Calculated properties

compound	space group	system	functional	result
NaTlS	P3m1	-	DFT (PBEsol)	second-order elastic constant C13 10.55 GPa; second-order elastic constant C33 25.63 GPa; second-order elastic constant C44 5.54 GPa; ν_VRH 0.301; longitudinal sound speed in the polycrystalline material 2.271 km/s; polycrystalline shear wave velocity 1.213 km/s
SiGe4C	P3m1	-	DFT (r2SCAN)	cell parameter a 3.749 Å; c-axis lattice parameter 9.233 Å; calculated density 4.885 g/cm^3; avg. NN distance r_NN 2.207 Å; minimum first-shell coordination distance d_min of C 1.987 Å; distance from C to its farthest first-shell neighbor 2.243 Å
FrOsF6	R-3m	-	DFT (PBEsol)	formation energy -2.16 eV per atom
ordered Al0.5In0.5N	P-4m2	+3% uniaxial strain along [100], other dimensions held	SOGGA11	frequency of the lowest Γ-point optical mode (negative values denote imaginary frequencies) 197.2 cm^-1